First-principles data

Sr₃Fe₂O₈ in R-3m by r2SCAN+U => average partial charge on strontium by Bader partitioning 1.66 e, average partial charge on iron by Bader partitioning 1.84 e, average partial charge on oxygen by Bader partitioning -1.08 e
LaCuMgS3 in P21/m by DFT-r2SCAN => average partial charge on lanthanum by Bader partitioning 1.89 e, average partial charge on copper by Bader partitioning 0.40 e, average partial charge on magnesium by Bader partitioning 1.71 e, average partial charge on sulfur by Bader partitioning -1.34 e